First-principles data

transition-state theory on rev-vdW-DF2//r²SCAN+rVV10 predicts that pyridine adsorbed on amorphous SiO2 with 4.1 OH per nm² (1.45 nm² cell) (remark: not checked against measurements; one patch of a glass that a learned potential made; the slab has a lower form) has an Arrhenius activation energy for molecular desorption (250 °C) of 1.06 eV, a log10 k_des (k_des in s⁻¹) for desorption of the intact molecule at 150 °C of 4.1, a log10 k_des (k_des in s⁻¹) for desorption of the intact molecule at 250 °C of 6.5, a log10 k_des (k_des in s⁻¹) for desorption of the intact molecule at 350 °C of 8.1 and a log10 k_des (k_des in s⁻¹) for desorption of the intact molecule at 450 °C of 9.3. r²SCAN with HSE06 band edges gives the Crᵢ defect in hexagonal molybdenum disilicide (at the chemical-potential limit giving the lowest formation energy, Δμ(Cr) = -0.08 eV (elemental reference)) (remark: an unsure finite-size correction; a lower state may be missing; not checked against measurements) a formation energy (EF = Eg/2) of 6.45 eV. HSE06 hybrid DFT gives the V_O–C_O center in sapphire (aluminum oxide) (ground-state structure at each charge state q) (remark: not checked against measurements) an Ω_rel for q = +2 with EF at the valence-band maximum of 4.5 Å³, a relaxation volume at charge +2, Fermi level at the bottom of the conduction band of 20.9 Å³, a slope of defect formation energy vs. (001) biaxial tensile strain, charge state +2, Fermi level at VBM of -47 meV/%, a strain derivative of the defect formation energy for uniaxial stress along [100] (tensile strain positive), charge state +2, EF at the VBM, minimum over defect orientations of -84 meV/% and a strain coefficient of the formation energy (tension positive) for uniaxial loading along [100] with free lateral relaxation, most positive over orientations, charge +2, Fermi level at EV of 35 meV/%. optB88-vdW//r²SCAN+rVV10 predicts that the reaction Hf(OiPr)4 → C12H27HfO4* + H* (by C-H scission; Hf(OiPr)4 = tetraisopropoxohafnium) on Cu(111) (clean surface) (surface cell area 1.48 nm²) (remark: r2SCAN+rVV10 missed its lab check on barriers) has a barrier height measured from the adsorbed state of 1.01 eV and an energy of the transition state with respect to the separated reactants of -0.69 eV. ωB97M-V/SMD//B3LYP-D4 with no outer waters gives the [Fe(C₂H₆O₇P₂)(OH)(H₂O)₃] species in an aqueous medium (octahedral, sextet, ligand bound by 2 phosphoryl O, protonated at alcohol O and phosphoryl O ×2; ligand, in any protonation state: 1-hydroxyethane-1,1-diphosphonate) an E_HOMO of -10.028 eV, an energy of the lowest unoccupied molecular orbital (which may be diffuse) of -1.019 eV, an implicit-solvent free energy of solvation of -232.7 kJ/mol and a molecular electric dipole moment of 19.74 D. ωB97M-V//ωB97X-D3(BJ) gives the gas-phase dissociation AlCl2(NEt2)⁺ → AlCl2⁺ + NEt2 (remark: not checked against measurements) a dissociation energy D_0 of 3.67 eV. r²SCAN ΔSCF on r²SCAN+rVV10 geometries gives a surface Zn atom (bonded to 3 O, and to C and Zn of the adsorbate; 1.5 Å below the adsorbate-free surface's top heavy atom) beside intact adsorbed ZnMe2 on bare a-InGaZnO₄ (surface concentration Γ = 0.86 nm⁻²) (remark: its lab check passed, but had no case like this; one small patch, and a learned potential made the glass; its calibration, in a metal, may not carry over; at best metastable, as a reacted form is lower) a Zn 2p3/2 binding energy (referenced to the vacuum level of the adsorbate-free surface, calibrated to one measured line) of 1027.49 eV. B2GP-PLYP-D3(BJ)//ωB97X-D3(BJ) predicts that the gas-phase electron-impact dissociative ionization e + SrBr₂ → SrBr⁺ + Br + 2e (remark: not checked against measurements) has a thermochemical threshold at 0 K of 9.84 eV. PBE0-D3(BJ)/SMD//B3LYP-D4 predicts that the aqueous cleavage of the Si-O bond of SiF3-OSiH3 (a cluster model of SiO2) by acid hydrolysis with H3O⁺ (3 further explicit waters, etchant at 1 mol/L, associative path) (remark: this method missed its lab check; probably too high, as the hydronium must stay beside the bond) has a ΔG‡ at 25 °C (maximum rise in G from the reactants or any prior minimum) of 65.9 kJ/mol and a log₁₀(k_TST/s⁻¹) per bond (25 °C, [etchant] = 1 M) of 1.2. RPBE-D3//r²SCAN+rVV10 predicts that atomic H adsorbed on bare Ge(111), with adatoms and rest atoms (2×2) (at an adsorbate coverage of 0.60 per square nanometre) (remark: the same calculation in r2SCAN+rVV10 missed its lab check; the gap nearly closes, so it's sensitive to the cell and method) has an electronic adsorption energy ΔE_ads, exothermic negative of -2.43 eV and an energy of adsorption from half an isolated H₂ molecule of -0.14 eV. GGA-PBEsol predicts that vacancy-assisted diffusion of substitutional Ga on Ru sites in hcp ruthenium metal (path: the lowest for long-range travel) (remark: a rival form or path lies close; this method missed its lab check) has a ΔVm (> 0 if the migration barrier rises under compression) of 1.9 Å³, a dE_m/dε for in-plane biaxial strain, (001) plane (ε > 0 in tension) of -68 meV/%, a smallest signed change in migration barrier per unit tensile strain over all orientations, uniaxial stress along [100] of -64 meV/% and an upper limit over orientations of the slope of hopping barrier versus tensile strain, uniaxial loading along [100] of 52 meV/%. RPBE//rev-vdW-DF2 predicts that the surface reaction CH₃CHCH₂_ads → CH₃CHCH_ads + H_ads on RhAl(110), Al/Rh termination (remark: not checked against measurements) has an energy change of the surface reaction, each species adsorbed on its own of 0.25 eV. r²SCAN + a Boltzmann size-effect model gives AgPd₅P [No. 123] (J ⟂ [100] within the (001) surface plane, single crystal, Fuchs-Sondheimer-type diffuse surfaces with p = 0) (remark: not checked against measurements; its bulk resistivity comes from a calculation that missed its lab check) a resistivity of a 5 nm wide square wire at 295 K of 32.9 micro-ohm cm, a resistivity of a 10 nm wide square wire at 295 K of 20.8 micro-ohm cm and a resistivity of a 20 nm wide square wire at 295 K of 14.6 micro-ohm cm. HSE06 on r²SCAN geometries gives an H atom (of a hydroxyl; nearest O at 0.998 and 1.61 Å; its O has Zn at 1.94 Å (which has 4 O), Zn at 1.98 Å (4 O), Zn at 2.16 Å (4 O)) at interstitial H (charge +1; as a hydroxyl; nearest metals Zn at 2.2 Å, Zn at 2.4 Å, Ga at 2.4 Å, Zn at 2.5 Å and Zn at 2.5 Å) in amorphous oxide with a metal composition of In:Ga:Zn = 1:3:2 (remark: such values missed their lab check, which had only other elements; a learned potential made the glass) a ²H C_Q of 0.195 MHz and an EFG asymmetry parameter η of 0.02. r2SCAN meta-GGA predicts that β-Ga₂O₃ (C2/m) with 8.33% Ce occupancy of the Ga sublattice (N_Ce = 3.2×10²¹ cm⁻³) (ordered array of neutral impurities, 6 nearest-neighbor O, pure host's r2SCAN lattice, spin-orbit coupling neglected) (remark: not checked against measurements; dopant states pin the Fermi level, so the carrier count is an estimate) has a valence-band shift ΔEv relative to the undoped crystal, aligned at the host cores of -0.068 eV, an unfolded weight at the valence band edge Ev of 55 %, an atom-projected weight of Ce at the valence band edge EV of 2.5 %, a VBM spin splitting (minority − majority) of 0.004 eV, a CBM shift upon doping, with host-core alignment of 0.288 eV and a retained spectral weight at the conduction band minimum (CBM) of 80 %. GGA-PBEsol gives perovskite SrTiO3 with 3 Ba for Sr in 4 formula units (lowest arrangement found, (001) film clamped to the lattice of SrRuO3, space group P4mm) (remark: not checked against measurements; for one orientation of the dopants) a calculated band gap Eg of 1.9 eV. RPBE//r²SCAN+rVV10 gives the reaction Hf(NMe2)* + 3 Cl* → Hf vacancy + HfCl3(NMe2)(g) at a top Hf atom (originally bonded to 4 O and 3 Cl) on chlorinated m-HfO₂(1̄11), Cl areal density 9.2 × 10¹⁴ cm⁻² (1.31 nm² supercell) (remark: not checked against measurements; includes the strain of a crowded layer; may include a rearrangement of the surface) a desorption energy (E_des) of the etch product of -0.49 eV. r2SCAN meta-GGA predicts that interstitial hydrogen near the 4H-SiC(0001)/Al₂O₃ interface (1.2 Å into the amorphous Al2O3 from interface 1, the Si face, (0001), of 4H-SiC against Al2O3, bonded to 1 O at charge +1, bonded to 2 Al at charge -1, Fermi level at the VBM of 4H-SiC, against H2 molecules) (remark: one site in one model; includes a wider rearrangement of the stack; its depth differs with its charge; not checked against measurements) has an E_f (q = -1) of 2.48 eV. BEEF-vdW on rev-vdW-DF2 geometries gives an ordered monolayer of the carboxylic acid C5H10O2 (R-COOH → RCOO* + ½ H2, R = butyl) on clean TiN(100) (areal density 4.48 nm⁻², 2-molecule supercell) (remark: not checked against measurements) a monolayer formation energy per molecule from the uncoated substrate and the vapor (negative values favorable) of -2.33 eV and a surface work function prior to functionalisation of 3.14 eV. ωB97M-V without VV10//ωB97X-D3(BJ) gives gaseous VCl3(NMe2) (name: trichloro(dimethylamido)vanadium) a μ_tot of 4.54 D. r²SCAN+rVV10//rev-vdW-DF2 predicts that Al(CH3CH(CH2)CH3)Br2 adsorbed on Al-terminated γ-TiAl(110) (remark: the same calculation in rev-vdW-DF2 missed its lab check on binding energies; the slab's lower magnetic state isn't used) has a harmonic free energy of adsorption at 10 Pa and 200 °C of -0.66 eV, a harmonic free energy of adsorption at 10 Pa and 300 °C of -0.38 eV and a harmonic free energy of adsorption at 10 Pa and 400 °C of -0.10 eV. ωB97M-V//ωB97X-D3(BJ) gives gaseous GaMe2(dmp) (name: (3-dimethylaminopropyl)dimethylgallium) (remark: not checked against measurements) a VIE of 8.39 eV and an adiabatic ionization energy of 7.32 eV. DLPNO-CCSD(T)/CBS//B3LYP-D4 plus ωB97M-V/SMD solvation with no outer waters predicts that the stepwise complex formation equilibrium [SnCl₄(H₂O)₂] + Cl⁻ ⇌ [SnCl₅(H₂O)]⁻ + H₂O in aqueous medium (remark: the same calculation in ωB97M-V/SMD missed its lab check; the method's mean absolute error on like measurements is 9.5 log units) has a log K for binding at 25 °C of 11.3. GGA-PBEsol predicts that vacancy-assisted diffusion of substitutional Ge on W sites in body-centered cubic tungsten (path: the lowest for long-range travel) (remark: this method missed its lab check) has a migration energy Em at ΔV/V0 = -1.5% (hydrostatic) of 2.056 eV, a migration energy Em at ΔV/V0 = +1.5% (hydrostatic) of 2.047 eV, an Em at -2% biaxial (110) in-plane strain, most favourable orientation of 1.946 eV, an Em at +2% biaxial (110) in-plane strain, most favourable orientation of 1.920 eV, a minimum hopping barrier among orientations at ε = -1% under uniaxial stress σ ∥ [100] of 2.039 eV and a minimum hopping barrier among orientations at ε = +1% under uniaxial stress σ ∥ [100] of 2.034 eV.